Calculated properties

Within DFT (LDA), Y<sub>2</sub>Ga [I4/mmm, no. 139] is found to have a volume of 24.5 Å³/atom.

MgTiIr<sub>2</sub> [Fm-3m, no. 225] was studied in PET-OMAD-S (machine-learned potential), where its volume equals 14.4 Å³/atom.

ZrTe2 [P63mc] was studied in r²SCAN+D3(BJ), where its volume equals 31.5 Å³/atom.

Bi<sub>3</sub>InSe<sub>3</sub>Te<sub>3</sub> [R3m, no. 160] was studied in r²SCAN+D3(BJ), where its volume equals 31.1 Å³/atom.